Simulation summary

Q: What does LDA give for KMo2O4 (space group Fd-3m) (remark: not the ground state; doubtful: it includes the strain energy of another functional's geometry)?
A: The formation energy is -1.75 eV per atom.

Task: estimate the PET-OMat-S+D3(BJ) (machine-learned potential) result for MoSeS (space group C2/m).
Answer: volume 18.6 Å³ per atom